First-principles data

Compound	Symmetry	Case	Functional	Remark	Result
ZrTi2C3	P-3m1	neutral Zr vacancy, 24-atom cell	DFT-r2SCAN	-	density of states within about 0.4 eV of the Fermi energy 0.279 states/eV per atom
YB4	P4/mbm, No. 127	-	rSCAN	-	density of states within about 0.4 eV of the Fermi energy 0.111 states/eV per atom
WSiC2	P3m1, No. 156	neutral Si on the C site (next to 3 Si and 1 W), calculated in a cell of 32 atoms	DFT-PBEsol	-	density of states within about 0.4 eV of the Fermi energy 0.354 states/eV per atom
TiMo3N4	P63/mmc, No. 194	-	DFT-PBE	-	density of states within about 0.4 eV of the Fermi energy 0.469 states/eV per atom
hcp Al	-	neutral native Al interstitial, calculated in a cell of 48 atoms	DFT-r2SCAN	doubtful	density of states within about 0.4 eV of the Fermi energy 0.409 states/eV per atom
ordered CuS0.5Te0.5	P4mm, No. 99	-	PBEsol+D3(BJ)	-	density of states within about 0.4 eV of the Fermi energy 0.501 states/eV per atom
SnGe5	P3m1, No. 156	neutral H interstitial, calculated in a cell of 24 atoms	DFT-PBEsol	doubtful	density of states within about 0.4 eV of the Fermi energy 0.156 states/eV per atom
TiPt3SSe7	Pm	Br substituting for Se (site 6 of 7), 14.3% Br	r2SCAN+D3(BJ)	-	density of states within about 0.4 eV of the Fermi energy 0.313 states/eV per atom
Pd3Au2Ag	Amm2	-	WC	-	density of states within about 0.4 eV of the Fermi energy 0.597 states/eV per atom
Ti4Nb3Al9	P4/mmm	Hf substituting for Ti (site 2 of 3), 1 in 8	WC	-	density of states within about 0.4 eV of the Fermi energy 0.628 states/eV per atom
orthorhombic La2CuO4	-	O-site N (6-fold site), 6.25% N doping	r2SCAN+SOC	-	density of states within about 0.4 eV of the Fermi energy 0.166 states/eV per atom
ZrNiGeSi	Pm, No. 6	Si-site Sb (4-fold site), 12.5% Sb doping	DFT-r2SCAN	-	density of states within about 0.4 eV of the Fermi energy 0.489 states/eV per atom
Ca6Pb2NSe	Fm-3m, No. 225	Se-site Cl, substituted fraction x = 1/4	DFT-PBEsol	doubtful	density of states within about 0.4 eV of the Fermi energy 0.290 states/eV per atom
TiAs	P63/mmc	(11-20) surface, 3.6 Å film	DFT-PBEsol	-	density of states within about 0.4 eV of the Fermi energy 0.681 states/eV per atom
NaTiO2	R3m	Zr substituting for Ti, 1 in 7	DFT (LDA)	-	density of states within about 0.4 eV of the Fermi energy 0.406 states/eV per atom
Si5PC2	P1, No. 1	pair in the middle configuration	GFN1-xTB (tight binding)	-	density of states within about 0.4 eV of the Fermi energy 0.117 states/eV per atom; binding energy E_b of the defect pair (negative for attraction) -0.239 eV